First-principles data

Calculations on the (100) surface of Eu2CN2Cl2 (C2/m) (4.7 Å film) with DFT-r2SCAN yield a maximum local spin moment of 6.791 μB.
With DFT-HSE06, we obtain for the (010) monoclinic ordered LiBr0.5I0.5 surface (#8) (8.6 Å slab) an E_surf of 0.14 J/m².
Calculations on V_Ga^× (5-fold site) in tetragonal LaRhGa6 (#123) (32-atom supercell, elemental reference states) with DFT-PBEsol yield a formation enthalpy of 1.06 eV.
With r2SCAN+rVV10, we obtain for V substituting for Sn in NbSnS2Se2 (P-3m1) (1 in 4) a lattice parameter a of 3.574 Å, a unit-cell edge length c of 11.86 Å, an average nearest-neighbor distance at the 6-coordinate dopant site of 2.439 Å and a change in average atomic volume of -2.877 %.
With HSE12s, we obtain for Re_Pb in orthorhombic plumbic oxide (#62) (1 of 8 replaced) a DOS within ~0.4 eV of EF of 0.065 states/eV per atom.
With TASK, we obtain for the (11-20) trigonal CsTlTe surface (#156) (12.4 Å slab) an E_vac − E_CBM of 1.24 eV.
With SOGGA, we obtain for the (101) tetragonal BaFe2Si2 surface (#139) (15.2 Å slab) (remark: doubtful) an electron work function of 3.55 eV.
Calculations on the (001) tetragonal BaIr4Ge6 surface (#121) (13.4 Å slab) with r2SCAN+rVV10+SOC yield an electron work function of 4.04 eV.